Calculated properties

When SnGeSi6 in I-4 (1 + 1 superlattice) is calculated with WC, the calculated energy band gap is 0.4 eV.
We ran r2SCAN on Rb4CuAgP2 in C2/m (1 + 1 superlattice) and found that its calculated energy band gap is 1.4 eV.
We ran HISS on Sc4Au2ZnAl in R-3m and found that its calculated energy band gap is 0.0 eV.
When Mg2ScN in R-3m is calculated with r²SCAN+D3(BJ), the calculated energy band gap is 0.0 eV.
We ran PBEsol on Fe2PtPdSi2 in P4mm and found that its calculated energy band gap is 0.0 eV.
When MgLa2C2 in I4/mmm is calculated with HSE06, the calculated energy band gap is 0.0 eV.
We ran PBEsol on ScTiGe in P4/nmm and found that its calculated energy band gap is 0.0 eV.
When RuIrNi4Al2C in P4/mmm (2 + 2 superlattice) is calculated with PBEsol, the calculated energy band gap is 0.0 eV.
We ran HSE06 on BaSrO2 in P-6m2 (1 + 1 superlattice) and found that its calculated energy band gap is 4.1 eV.
When CoGaGe in Pnma is calculated with BEEF-vdW, the calculated energy band gap is 0.0 eV.
We ran DD-PBE0 on SrCaF4 in P4/mmm (1 + 1 superlattice) and found that its calculated energy band gap is 12.2 eV.
When LiTlBr2Cl2 in P2_1/m (2 + 2 superlattice) is calculated with rev-vdW-DF2, the calculated energy band gap is 1.2 eV.